When monoclinic Cu4Ni intermetallic (No. 12) is calculated with PBEsol (remark: doubtful: it relaxed to a cell whose proportions differ from the given one's by over 8%), the phonon-limited basal-plane resistivity at room temperature is 2.165 μΩ·cm, the phonon-limited resistivity along the c axis at room temperature is 2.218 μΩ·cm, the λ_e-ph is 0.087 and the mean free path of electrons at room temperature is 36.19 nm. When Cu0.8Ni0.2 (alloy, Fm-3m) is measured, the resistivity is 26 μΩ cm (295 K, as received).
We ran r2SCAN on trigonal Mg6Ag2Pd intermetallic (No. 164) (on the lattice of Mg6Rh2Pd) and found that its phonon-limited basal-plane resistivity at room temperature is 3.664 μΩ·cm, its phonon-limited resistivity along the c axis at room temperature is 4.593 μΩ·cm, its λ_e-ph is 0.185 and its mean free path of electrons at room temperature is 27.42 nm.
When hexagonal hafnium zirconium titanium nitride (Hf3ZrTi2N6) (No. 187) is calculated with r2SCAN, the phonon-limited basal-plane resistivity at room temperature is 37.81 μΩ·cm, the phonon-limited resistivity along the c axis at room temperature is 13.56 μΩ·cm, the λ_e-ph is 0.441 and the mean free path of electrons at room temperature is 6.805 nm.
When tetragonal ordered Nb0.2Ta0.8 (No. 139) is calculated with r2SCAN, the phonon-limited basal-plane resistivity at room temperature is 16.55 μΩ·cm, the phonon-limited resistivity along the c axis at room temperature is 19.88 μΩ·cm, the λ_e-ph is 1.097 and the mean free path of electrons at room temperature is 2.856 nm.